4H-SnS2, Al-for-Sn substitution by HSE06 (remark: further charges may be stable) → transition level above valence band (+1/-1) 0.69 eV, transition level below conduction band (+1/-1) 1.46 eV
ordered CdTe0.25Se0.75 (space group #215), H interstitial by HSE06 → transition level above valence band (+1/0) 1.41 eV, transition level below conduction band (+1/0) 0.01 eV